DFT results

Within r2SCAN, the H interstitial next to substitutional Ca on the Hf site in monoclinic hafnium oxide (overall spin moment 1 μB when the defect charge is +2, 0 μB when it is +1) (remark: the same atoms are lower as another defect; one charge would lose its carrier to a band) is found to have a mass-weighted displacement ΔQ between the charge states (+2/+1) of 2.81 amu^½ Å and a largest displacement of an atom between the charge states (+2/+1) of 0.25 Å.
Within r2SCAN, a Si-on-C antisite defect next to substitutional Mg on the Si site in 4H-silicon carbide (on the quasi-cubic site of C and the quasi-cubic site of Si, net spin 1 μB at charge +3 and 2 μB at charge +2) (remark: it has rearranged away from the named sites; one charge is never the lowest (negative U)) is found to have a mass-weighted displacement ΔQ between the charge states (+3/+2) of 4.30 amu^½ Å and a largest displacement of an atom between the charge states (+3/+2) of 0.75 Å.
Within DD-r2SCAN, Na on Zn's site next to a vacancy of O in wurtzite ZnO (P63mc) (net spin 0 μB at charge +1 and 1 μB at charge 0) (remark: one charge is never the lowest (negative U)) is found to have a mass-weighted displacement ΔQ between the charge states (+1/0) of 6.32 amu^½ Å and a largest displacement of an atom between the charge states (+1/0) of 0.44 Å.
Within r2SCAN, substitutional As on the O site in bixbyite indium oxide (Ia-3) (overall spin moment 1 μB when the defect charge is +2, 0 μB when it is +1) (remark: it has rearranged away from the named sites; one charge is never the lowest (negative U)) is found to have a mass-weighted displacement ΔQ between the charge states (+2/+1) of 2.49 amu^½ Å and a largest displacement of an atom between the charge states (+2/+1) of 0.11 Å.
Within HSE06, substitutional N on the O site in rhombohedral lanthanum aluminate (R-3c) (μ_tot(q = +3) = 0 μB, μ_tot(q = +2) = 1 μB, q = +2 in a metastable atomic configuration) (remark: it has rearranged away from the named sites; one charge is never the lowest (negative U)) is found to have a mass-weighted displacement ΔQ between the charge states (+3/+2) of 3.32 amu^½ Å and a largest displacement of an atom between the charge states (+3/+2) of 0.31 Å.
A N monovacancy next to substitutional Ge on the Al site in wurtzite aluminum nitride (P6_3mc) (overall spin moment 0 μB when the defect charge is -2, 1 μB when it is -3) was studied in HISS, where its mass-weighted displacement ΔQ between the charge states (-2/-3) equals 2.93 amu^½ Å and its largest displacement of an atom between the charge states (-2/-3) equals 0.37 Å.
Within HSE06, the H interstitial next to a Ga monovacancy in β-gallium oxide (Ga site with O coordination number 4 and average bond distance 1.84 Å, supercell moment 1 μB for charge -1, 0 μB for charge -2, metastable atomic arrangement for charge -1) is found to have a mass-weighted displacement ΔQ between the charge states (-1/-2) of 2.47 amu^½ Å and a largest displacement of an atom between the charge states (-1/-2) of 0.14 Å.
Within HSE06, a vacancy of O next to a vacancy of O in α-quartz SiO2 (P3221) (net spin 1 μB at charge +1 and 0 μB at charge 0, in a metastable form at charge 0) (remark: one charge is never the lowest (negative U)) is found to have a mass-weighted displacement ΔQ between the charge states (+1/0) of 2.34 amu^½ Å and a largest displacement of an atom between the charge states (+1/0) of 0.36 Å.
Within HSE06, the Ta interstitial in wurtzite gallium nitride (μ_tot(q = +4) = 1 μB, μ_tot(q = +3) = 0 μB, q = +4 in a metastable atomic configuration) (remark: the same atoms are lower as another defect; an unsure charge correction) is found to have a mass-weighted displacement ΔQ between the charge states (+4/+3) of 2.54 amu^½ Å and a largest displacement of an atom between the charge states (+4/+3) of 0.14 Å.
N on As's site next to a vacancy of As in zinc-blende GaAs (F-43m) (net spin 0 μB at charge +1 and 1 μB at charge 0) was studied in r2SCAN (remark: one charge is never the lowest (negative U)), where its mass-weighted displacement ΔQ between the charge states (+1/0) equals 4.85 amu^½ Å and its largest displacement of an atom between the charge states (+1/0) equals 0.52 Å.
Within HISS, substitutional Al on the Zr site in HZO (HfZrO4) (Pc) (overall spin moment 1 μB when the defect charge is 0, 0 μB when it is -1) (remark: the same atoms are lower as another defect) is found to have a mass-weighted displacement ΔQ between the charge states (0/-1) of 3.37 amu^½ Å and a largest displacement of an atom between the charge states (0/-1) of 0.23 Å.
boron interstitial close to the SiO2/Si3N4 interface (1.1 Å into the amorphous Si3N4 from interface 2, bonded to 1 N + 2 O at charge +3, bonded to 1 N + 1 O + 1 Si at charge -1) was studied in HSE06 (remark: one site in one model; includes a wider rearrangement of the stack; its rebonding leaves an atom further out short of a bond; this method missed its lab check; includes rebonding), where its mass-weighted displacement ΔQ between the charge states (+3/+1) equals 19.9 amu^½ Å.
Substitutional Na on the Al site in sapphire (alumina) (μ_tot(q = +2) = 2 μB, μ_tot(q = +1) = 3 μB, q = +1 in a metastable atomic configuration) was studied in HISS (remark: the spin is unsure), where its mass-weighted displacement ΔQ between the charge states (+2/+1) equals 3.19 amu^½ Å and its largest displacement of an atom between the charge states (+2/+1) equals 0.44 Å.
La_Hf near the a-HfO2/a-InGaZn4O7 interface (within a-HfO2, 0.8 Å beyond interface 1, first shell of 5 O) was studied in HSE06 (remark: one site in one model; involves a charge at which the stack's own anions bond to each other; this method missed its lab check; includes rebonding), where its mass-weighted displacement ΔQ between the charge states (+1/-1) equals 10.7 amu^½ Å.
Substitutional Cl on the O site in cuprous oxide (Cu2O) (Pn-3m) (overall spin moment 0 μB when the defect charge is +1, 1 μB when it is 0) was studied in HSE06 (remark: it has rearranged away from the named sites; one charge is never the lowest (negative U)), where its mass-weighted displacement ΔQ between the charge states (+1/0) equals 16.79 amu^½ Å and its largest displacement of an atom between the charge states (+1/0) equals 1.17 Å.
Within HSE06, an As vacancy near the heterointerface of In0.5Ga0.5P grown pseudomorphically on GaAs(001) (2.1 Å inside the GaAs layer from interface no. 1, 4-fold Ga coordination) (remark: one site in one model; this method missed its lab check; includes rebonding) is found to have a mass-weighted displacement ΔQ between the charge states (+1/-1) of 13.8 amu^½ Å.
Within DD-r2SCAN, the F interstitial next to substitutional Hf on the In site in IGZO (InGaZnO4) (P2/m) (with an ordered cation distribution, In sublattice site surrounded by 6 O at 2.19 Å on average, net spin moment 0 μB when the charge is +2 and 1 μB when it is +1) (remark: the same atoms are lower as another defect) is found to have a mass-weighted displacement ΔQ between the charge states (+2/+1) of 4.57 amu^½ Å and a largest displacement of an atom between the charge states (+2/+1) of 0.46 Å.
Within HSE06, Bi on La's site in hexagonal La2O3 (P-3m1) (net spin 0 μB at charge +2 and 1 μB at charge +1) (remark: one charge is never the lowest (negative U)) is found to have a mass-weighted displacement ΔQ between the charge states (+2/+1) of 12.52 amu^½ Å and a largest displacement of an atom between the charge states (+2/+1) of 1.16 Å.
Ge on C's site next to Mg on C's site in C (Fd-3m) (net spin 0 μB at charge 0 and 1 μB at charge -1) was studied in r2SCAN (remark: it has rearranged away from the named sites), where its mass-weighted displacement ΔQ between the charge states (0/-1) equals 2.05 amu^½ Å and its largest displacement of an atom between the charge states (0/-1) equals 0.36 Å.
Substitutional Tc on the Cd site in zinc blende cadmium telluride (overall spin moment 4 μB when the defect charge is +1, 5 μB when it is 0) was studied in DD-r2SCAN (remark: the spin is unsure), where its mass-weighted displacement ΔQ between the charge states (+1/0) equals 6.14 amu^½ Å and its largest displacement of an atom between the charge states (+1/0) equals 0.18 Å.
Substitutional Rh on the Ti site in rutile titanium dioxide (P4_2/mnm) (magnetic moment 2 μB in charge state +1 and 1 μB in charge state 0, metastable configuration in charge states +1 and 0) was studied in HISS (remark: depends on the cell's size), where its mass-weighted displacement ΔQ between the charge states (+1/0) equals 2.11 amu^½ Å and its largest displacement of an atom between the charge states (+1/0) equals 0.14 Å.
Within HSE06, N on O's site near the interface of amorphous Al2O3 on amorphous InGaZnO4 (1.8 Å into the amorphous InGaZnO4 from interface 2, at a site bonded to 2 In + 2 Zn) (remark: one site in one model; the glass itself may hold the carrier; includes a wider rearrangement of the stack; not converged with the cell's size; an unsure charge correction; this method missed its lab check; includes rebonding) is found to have a mass-weighted displacement ΔQ between the charge states (+4/-1) of 35.1 amu^½ Å.
Within r2SCAN, substitutional Ir on the Ga site in 3C-gallium phosphide (μ_tot(q = 0) = 0 μB, μ_tot(q = -1) = 1 μB, q = -1 in a metastable atomic configuration) (remark: the spin is unsure) is found to have a mass-weighted displacement ΔQ between the charge states (0/-1) of 2.54 amu^½ Å and a largest displacement of an atom between the charge states (0/-1) of 0.11 Å.
Within DD-r2SCAN, substitutional Ti on the Si site next to substitutional C on the Si site in beta-silicon nitride (μ_tot(q = -1) = 1 μB, μ_tot(q = -2) = 0 μB, q = -2 in a metastable atomic configuration) (remark: it has rearranged away from the named sites) is found to have a mass-weighted displacement ΔQ between the charge states (-1/-2) of 5.35 amu^½ Å and a largest displacement of an atom between the charge states (-1/-2) of 0.63 Å.
an O vacancy near the interface of SiO2 on Ge(001) (5.3 Å into the amorphous SiO2 from interface 2, at a site bonded to 2 Si) was studied in HSE06 (remark: one site in one model; one charge is only metastable; this method missed its lab check; includes rebonding), where its mass-weighted displacement ΔQ between the charge states (+1/0) equals 10.9 amu^½ Å.
Within HSE06, In on Al's site near the interface of amorphous Al2O3 on amorphous InGa3Zn2O8 (2.3 Å into the amorphous Al2O3 from interface 2, at a site bonded to 4 O) (remark: one site in one model; a metastable level; involves a charge at which the stack's own anions bond to each other; this method missed its lab check; includes rebonding) is found to have a mass-weighted displacement ΔQ between the charge states (+2/+1) of 9.1 amu^½ Å.
Within HSE06, interstitial O near the interface of orthorhombic Hf0.5Zr0.5O2(100) on amorphous SiO2 (3.0 Å into the orthorhombic Hf0.5Zr0.5O2 from interface 2, bonded to 1 Hf + 2 Zr at charge +1, bonded to 1 Hf + 2 Zr at charge -2) (remark: one site in one model; the defect moves or rebonds away from this site; its depth differs with its charge; this method missed its lab check; includes rebonding) is found to have a mass-weighted displacement ΔQ between the charge states (0/-2) of 19.5 amu^½ Å.
Within HSE06, an O vacancy near the interface of nitrided SiO2 on Si(001) (0.9 Å into the Si from interface 1, at a site bonded to 2 Si) (remark: one site in one model; one charge is only metastable; this method missed its lab check; includes rebonding) is found to have a mass-weighted displacement ΔQ between the charge states (0/-2) of 9.2 amu^½ Å.
Within HSE06+D3(BJ), S on O's site near the interface of amorphous HfO2 on monolayer MoS2 (1.4 Å into the amorphous HfO2 from interface 2, at a site bonded to 3 Hf) (remark: one site in one model; the glass itself may hold the carrier; includes a wider rearrangement of the stack; not converged with the cell's size; an unsure charge correction; its depth differs with its charge; this method missed its lab check; includes rebonding) is found to have a mass-weighted displacement ΔQ between the charge states (+6/+4) of 23.7 amu^½ Å.